DFT results

Calculations on InGa3P4 (space group Pm) (at 3 GPa) with MVS yield a calculated energy band gap of 1.91 eV. With DFT (r2SCAN), we obtain for chalcopyrite CuBSe2 (space group I-42d) (+3% uniaxial strain along [110], other dimensions held) an elastic strain energy of 8.112 meV atom⁻¹ and a uniaxial tensile stress (negative in compression) of 4.936 GPa. With hybrid DFT (HSE06), we obtain for rhombohedral Ca2Rh3In (space group R-3m, No. 166) a heat of formation of -0.56 eV per atom. With DFT (r2SCAN), we obtain for Hf4N (space group Cmmm) a lowest zone-centre optic mode frequency (negative when imaginary) of 24.67 1/cm. With r2SCAN+rVV10, we obtain for BiFeB2O6 (space group R-3) (remark: not the ground state) a heat of formation of -2.09 eV per atom. With revPBE0, we obtain for trigonal SnGeTiO6 (space group P312, No. 149) (lattice parameters set to SnGeSiO6 values) (remark: without LO-TO splitting) a highest-frequency Γ mode without LO–TO splitting of 847 1/cm. Calculations on tetragonal SrRu2GeAs (space group I4mm, No. 107) (biaxial ε∥ = +2%, (001) plane) with HISS yield a calculated energy band gap of 0.00 eV. Calculations on Ga7P2As2Sb3 (space group R3m) with DFT (r2SCAN) yield a lowest zone-centre optic mode frequency (negative when imaginary) of 32.07 1/cm.